DFT results

With r²SCAN+rVV10, we obtain for the etch step (*O)2SiF2 + HCl(g) + NH3(g) → (*O)SiClF2 + *OH + NH3(g) (HCl breaking the Si-O back bond, with NH3 as the proton's relay; once the site has reacted with 1 HF) on amorphous SiO₂ with a surface OH concentration of 4.1 × 10¹⁴ cm⁻² (1.45 nm² slab cell, reaction at the Si with starting bonds of 1.57 and 1.58 Å to F and 1.60 and 1.61 Å to O, of which the 1.61 Å one is cleaved) (remark: one patch of a glass that a learned potential made; one site of one small amorphous model; the saddle covers only a later part of the step; the surface is metastable, as it has a lower form; charges from the smooth valence density) a Bader charge of the reacting Si atom at the transition state of 3.21 e, a Bader charge of the reacting O atom at the transition state of -1.50 e, a Bader charge of the reacting Cl atom at the transition state of -0.76 e and a Bader charge of the reacting N atom at the transition state of -1.30 e.